Computed values

HSE06 run on IrVO4 (#14) finished: maximum on-site magnetic moment = 0.83 μ_B, net magnetization = 0.00 T
r2SCAN run on Sr2MnCu2N (#65) finished: maximum on-site magnetic moment = 3.09 μ_B, net magnetization = 0.00 T, absolute spin polarisation at the Fermi level = 0.00 %, energy advantage of parallel spin alignment over the best alternative arrangement = -137 meV per magnetic atom
r²SCAN+rVV10 run on RbGdSi(CN2)4 (I-4) (remark: the magnetic order is undecided) finished: maximum on-site magnetic moment = 6.90 μ_B, net magnetization = 0.36 T, energy advantage of parallel spin alignment over the best alternative arrangement = 0.0 meV per magnetic atom
r²SCAN+U run on CsNi12AlTi2O18 (#12) finished: maximum on-site magnetic moment = 1.66 μ_B, net magnetization = 0.00 T, energy advantage of parallel spin alignment over the best alternative arrangement = -60 meV per magnetic atom
r²SCAN+U run on LaCeAl2O6 (#155) (remark: the magnetic order is undecided) finished: maximum on-site magnetic moment = 0.95 μ_B, net magnetization = 0.11 T, energy advantage of parallel spin alignment over the best alternative arrangement = 0.0 meV per magnetic atom
r2SCAN run on RbMnZnAs2 (#66) finished: maximum on-site magnetic moment = 3.70 μ_B, net magnetization = 0.00 T, absolute spin polarisation at the Fermi level = 0.00 %, energy advantage of parallel spin alignment over the best alternative arrangement = -15 meV per magnetic atom
r2SCAN run on Mn2FeRh4Sb (#59) finished: maximum on-site magnetic moment = 4.01 μ_B, net magnetization = 1.49 T, absolute spin polarisation at the Fermi level = 49 %, energy advantage of parallel spin alignment over the best alternative arrangement = 35 meV per magnetic atom
PBEsol run on Fe3Co3As (R-3m) finished: maximum on-site magnetic moment = 2.69 μ_B, net magnetization = 1.66 T, absolute spin polarisation at the Fermi level = 51 %, energy advantage of parallel spin alignment over the best alternative arrangement = 116 meV per magnetic atom